First-principles data

| Crystal | Symmetry | System | Theory | Remark | Result |
|---|---|---|---|---|---|
| the reaction HfCp2(NH)Cl* → HfCp2(NH)* + Cl* on Hf/N-terminated HfN(100) | - | - | harmonic transition-state theory on optB88-vdW//rev-vdW-DF2 | the same calculation in rev-vdW-DF2 missed its lab check on barriers; an adsorbate's ring lies on the surface, and has nearly left its metal | log₁₀(k_−1/s⁻¹), reverse step, per site with θ = 1 for each reacting adsorbate, T = 300 °C 6.4 |
| TaN | P-6m2 | bound P–vacancy pair, with the vacancy on the Ta site,, P next to 2 N, including the vacancy's formation, P taken from PH3 with release of H2, removed Ta referred to the pure element | r2SCAN+rVV10 on rescaled r2SCAN geometries | not checked against measurements | solution energy without ZPE correction 5.23 eV; solution energy E_sol with r²SCAN ZPE 5.03 eV |
| oxygen vacancy (V_O) close to the interface of indium-terminated InP(001) with HfO2 | - | 0.3 Å into the amorphous HfO2 from interface 1, the upper cation-terminated (001) face of InP against HfO2, at a site bonded to 1 Hf + 2 In | DFT (r2SCAN) | one site in one model; shallow levels aren't counted; includes a wider rearrangement of the stack; a lower structure may be missing | thermodynamically stable charge state for all Fermi levels in the InP gap 2 e |
| amorphous In-Zn oxide (In:Zn = 1:5) | - | Zn atom (bonded to 4 O at 1.98 to 2.03 Å), defect-free, quenched sample 5 | DFT (r2SCAN) | such values missed their lab check; a learned potential made the glass | ⁶⁷Zn C_Q 21.4 MHz; quadrupolar asymmetry parameter η_Q 0.57 |